Calculations on the V_Si–V_Si center in diamond cubic silicon (Fd-3m) (charge -1, spin 1/2, about Cs symmetry, nucleus: Si with 4 Si at 2.35 to 2.37 Å, 8.86 Å from the atom with the most spin, mean of 2 alike) with PBEsol on HSE06 geometries (remark: the ground state is unsure; may not be the lowest state of this charge; another electronic state than HSE06's; may be spin-contaminated; not the lowest state that a search found; the isotropic part lacks core polarization) yield a ²⁹Si isotropic hf coupling (Axx + Ayy + Azz)/3 of 0.97 MHz and an A_dip(²⁹Si) (A∥ = A_iso + 2A_dip) of 0.13 MHz.

With DFT-HSE06, we obtain for a Si atom (bonded to 1 O at 1.61 Å and 2 Si at 2.29 to 2.31 Å; 0.0 Å from the defect's centre; 0.9 Å into the Si from the Si/SiO2 interface at the channel's upper face) at a Si dangling bond (backed by two Si and one O) (charge +1; 0.9 Å into the Si from the Si/SiO2 interface at the channel's upper face) in a stack of HfO2/nitrided SiO2/Si(001) (remark: one small model of the interface) a q_IAO(Si) in the ground state of 0.85 e.

With transition-state theory on r2SCAN+rVV10, we obtain for the reaction Si-O + H2O → Si-OH + H-O of one molecule with one Si-O bond in amorphous-phase MgSiO3 (for one 1.55 Å Si–O bond chosen for a low-energy transition state, attacked Si bonded to 4 O, leaving O bonded to 1 Si and 1 Mg with a bond angle of 151°) (remark: not checked against measurements; a learned potential made the glass; other bonds change too; the search is unsure in glasses with a metal; rough, as the saddle's unstable mode wasn't resolved; the attacked bond doesn't fully break; no tunnelling or back reaction) a log10 per-bond rate (s⁻¹, equilibrated with 1 bar of gas, 400 °C) of 4.9 and a log10 per-bond rate (s⁻¹, equilibrated with 1 bar of gas, 900 °C) of 4.8.

Calculations on an Al atom (bonded to 3 C, and to O of the surface) of intact adsorbed AlEt3 on amorphous HfO2 surface at a coverage of 6.7 OH per nm² (adsorption density 0.84 nm⁻²) with PBEsol ΔSCF on r2SCAN+rVV10 geometries (remark: its lab check passed, but had no case like this; one small patch, and a learned potential made the glass; its calibration, in a metal, may not carry over) yield a BE(Al 2p3/2) relative to E_vac of the surface prior to adsorption (single-line experimental calibration) of 76.16 eV.

With r2SCAN on r2SCAN+rVV10 geometries, we obtain for a Si atom (in H8NSi3; bonded to 2 H and N, and to Ge of the surface) of reacted trisilylamine (split into H8NSi3 (on Ge) and H (on Ge)) on bare Ge(100), with buckled dimers (p(2×2)) (coverage 0.78 per nm²) (remark: other products may be lower) a Bader atomic charge q(Si) in the electronic ground state of 2.18 e, a Bader charge of Si with the core hole (hole charge included) of 1.43 e and a number of electrons gained by the adsorbate on core-hole formation from Bader analysis, which overestimates the charge transfer of 0.74.

With ωB97M(2) with measured sublimation enthalpies, we obtain for the reaction Ru(cymene)(chd)(g) + 2 CH3CH(CH3)OH(g) → Ru(s) + C6H6(g) + 2 CH3C(CH3)O(g) + 5 C2H4(g) (chd: 1,3-cyclohexadiene, cymene: p-cymene) (remark: the same calculation in ωB97M-V missed its lab check) a reaction enthalpy at 298 K of 4.06 eV.

Calculations on the reaction O-H* + SiH2(NHtBu)2 → O-SiH2(NHtBu)* + tBuNH2 (first ligand exchange) on amorphous SiO2 with 4.1 OH per nm² (1.45 nm² cell) with ωB97M-V//r2SCAN+rVV10 with a CCSD(T) cluster correction (remark: r2SCAN+rVV10 missed its lab check on barriers; one patch of a glass that a learned potential made) yield an activation barrier from the adsorbed state of 0.45 eV, a ΔETS with reactants at infinite separation as reference of -0.82 eV, an Ea,rev (from adsorbed products) of 0.69 eV and a max(Ej − Ei) over all states i and later states j of the reaction path, including the desorbed state of 0.58 eV.

Calculations on Cl bound to the Os vacancy in AlOs (Pm-3m) with PBEsol on rescaled r2SCAN geometries (remark: not checked against measurements) yield a log10 of the vacancy concentration per host atom required to trap 50% of the Cl at 100 °C of -61.5, a log10 of the vacancy concentration per host atom required to trap 50% of the Cl at 400 °C of -34.9 and a log10 of the vacancy concentration per host atom required to trap 50% of the Cl at 800 °C of -22.5.

Calculations on the gas-phase dissociative electron attachment e⁻ + GeMe3(NEtMe) → GeMe2(NEtMe) + CH3⁻ with B2GP-PLYP-D3(BJ)//ωB97X-D3(BJ) (remark: not checked against measurements) yield an Eth (thermochemical, 0 K) of 3.27 eV.

With DFT-r2SCAN, we obtain for the 14 O atoms (those within 4 Å of the defect) at an O vacancy holding one H (charge +1; as H on metal; the missing O was bonded to 1 Ga and 3 Zn; nearest metals Ga at 1.7 Å, Zn at 2.1 Å, Zn at 2.1 Å, Zn at 2.3 Å and Ga at 3.0 Å) in amorphous oxide with a metal composition of In:Ga:Zn = 1:3:2 (remark: not checked against measurements; a learned potential made the glass; without the cell's charged background, about 0.2 eV higher per unit of positive charge) a site-averaged initial-state O 1s CLBE shift relative to the same sites without the defect of 0.23 eV.

With r2SCAN+rVV10, we obtain for ZrO2 in the tetragonal P42/nmc structure with La replacing 12.5% of the cations, charge-balanced by vacancies on 3.12% of the O sites (lattice-matched to the polar phase's (001) plane under 0% biaxial strain, own minimum-energy orientation, cation disorder from a single Zr28La4O62 SQS) (remark: the tetragonal cell is distorted, and is tetragonal only on average) a mean Bader charge on La atoms of 2.14 e, a mean Bader charge on Zr atoms of 2.69 e and a mean Bader charge on O atoms of -1.35 e.

Calculations on SnO2 (tetragonal, P42/mnm) with 2.08% Si occupancy of the Sn site (5.7×10²⁰ cm⁻³) (non-SOC calculation, ordered array of neutral impurities, host at its undoped r2SCAN lattice constants) with LAK on r2SCAN geometries (remark: the same calculation in HSE06 missed its lab check) yield a theoretical energy gap change due to doping, between the band edges of host character of -0.130 eV.

With PBE0-D3(BJ)//ωB97X-D3(BJ), we obtain for electron-attachment-induced dissociation of gaseous AsS into S⁻ and a neutral arsenic atom (remark: not checked against measurements) an Eth (thermochemical, 0 K) of 1.93 eV.

Calculations on the 102 O atoms in amorphous oxide with a metal composition of In:Ga:Zn = 1:4:1 (quenched sample no. 1, free of defects) with r2SCAN with semicore states (remark: such values missed their lab check; a learned potential made the glass) yield an avg. ¹⁷O QCC magnitude (C_Q, all sites) of 4.53 MHz, a mean oxygen-17 quadrupolar coupling magnitude C_Q for the 79 atoms with 3 metal nearest neighbours of 5.03 MHz and a mean oxygen-17 quadrupolar coupling magnitude C_Q for the 23 atoms with 4 metal nearest neighbours of 2.79 MHz.

Calculations on the extrinsic stacking fault (ESF) on (0001) in Sc (scandium) (P63/mmc) with PBEsol on r2SCAN geometries (remark: not checked against measurements) yield a fault energy per unit area of 262 mJ/m².

With harmonic transition-state theory on r2SCAN+rVV10//rev-vdW-DF2, we obtain for CH2C(O)CHCO* → CHC(O)CHCO* + H* on Co(0001) (remark: the same calculation in rev-vdW-DF2 missed its lab check on barriers) a log10 k_fwd (s⁻¹) at 200 °C of 2.8, a log10 k_fwd (s⁻¹) at 300 °C of 4.6, a log10 k_fwd (s⁻¹) at 400 °C of 5.9 and a log10 of the reverse rate constant in s⁻¹ at 300 °C, per site at unit coverages of 8.6.

Calculations on thermal ALD of RhSi on Si-terminated MnP-type RhSi(011) (axes b < a < c) from Rh(acac)(CO)2, then Si3H8 (doses: 10 Pa for 2 s then 100 Pa for 10 s, with 5 s purges, acac: acetylacetonate) with a mean-field microkinetic model on RPBE//rev-vdW-DF2 (worse than guessing on published processes) (remark: this model missed its lab check; growth from the precursor alone may be false; the precursor already loosens a ligand as it lands; the model has no sink for the precursor's carbon, so any that stays limits growth; saturation is unsure, as dense layers rebuild the surface; self-limited growth, off the film's composition, with solid SiO2 favoured) yield a net growth per cycle (GPC) of Rh at 400 °C of 1.8 atoms/nm² and a net growth per cycle (GPC) of Si at 400 °C of 1.2 atoms/nm².

With harmonic transition-state theory on optB88-vdW//rev-vdW-DF2, we obtain for the formation of NH2* and adsorbed atomic carbon from CNH2* on Al-terminated gamma-TiAl(110) (remark: the same calculation in rev-vdW-DF2 missed its lab check on barriers) a log10 k_fwd (s⁻¹) at 200 °C of 7.4, a log10 k_fwd (s⁻¹) at 300 °C of 8.5, a log10 k_fwd (s⁻¹) at 400 °C of 9.2 and a log10 of the reverse rate constant in s⁻¹ at 300 °C, per site at unit coverages of 1.0.

Calculations on O-deficient, Sr-doped monoclinic HfO2 (P21/c), 3.12% of cation sites holding Sr and 1.56% of O sites empty for charge neutrality (lattice-matched to the polar phase's (111) plane under +3% biaxial strain, own minimum-energy orientation, cation disorder from a single Hf31SrO63 SQS) with DFT (LDA) (remark: not checked against measurements) yield an energy relative to the polar orthorhombic Pca2_1 film of -46.6 meV per formula unit.

Calculations on the gas-phase reaction Si(CH3)3(N(CH3)2) + Si(NH2)4 → Si(CH3)3(NH2) + Si(NH2)3(N(CH3)2) (second reactant: a molecular model of an amino group; surface modeled: silicon nitride) with ωB97X-D3(BJ) yield a d(Si–N) of the new bond in the first product of 1.73 angstrom, a MBO of the newly formed Si–N bond in product 1 of 1.15, a Hirshfeld atomic charge of silicon in product 1 of 0.41 e, an interatomic distance R(Si-N) of the newly created bond in the second product of 1.72 angstrom, a Si–N Mayer bond order in the second product (new bond) of 1.11 and a net charge on Si in the second product from Hirshfeld population analysis of 0.47 e.

Calculations on one extra H2O molecule (intact or dissociated into two OH groups) in amorphous In-Ga-Zn-O (In:Ga:Zn = 2:1:2) (mean over sites beside voids, Fermi level at the conduction band minimum, against water vapour) with DFT-HSE06 (remark: a learned potential made the glass; not checked against measurements, and a related check on crystals missed; without dispersion) yield a formation energy (charge 0, as two hydroxyls) of -0.68 eV and a formation energy (charge 0, as a whole molecule) of -0.48 eV.

With binary-encounter-Bethe (BEB) theory on Hartree-Fock orbitals with an ωB97M-V threshold, we obtain for gaseous ZnCl2(PMe3) (name: dichloro(trimethylphosphine)zinc) (remark: not checked against measurements) an electron-impact ionisation rate coefficient for Maxwellian electrons at kT = 2 eV of 4.5e-16 m³/s, an electron-impact ionisation rate coefficient for Maxwellian electrons at kT = 3 eV of 3.8e-15 m³/s, an electron-impact ionisation rate coefficient for Maxwellian electrons at kT = 5 eV of 2.6e-14 m³/s and an electron-impact ionisation rate coefficient for Maxwellian electrons at kT = 10 eV of 1.4e-13 m³/s.

Calculations on the gas-phase reaction RuO3 → RuO2 + O with ωB97M(2)//PBE0-D3(BJ) (remark: not checked against measurements) yield a ΔHr(T = 298 K) of 447.0 kJ mol⁻¹.

With RPBE ΔSCF on r2SCAN+rVV10 geometries, we obtain for a Cl atom (bonded to Zr, and to Al of the surface; one of 2 alike) of intact adsorbed ZrCl4 on clean Al(111) surface (adsorption density 0.91 nm⁻²) (remark: its lab check passed, but had no case like this) a Cl 2p3/2 core-level binding energy relative to EF (calibrated against one experimental peak) of 198.89 eV.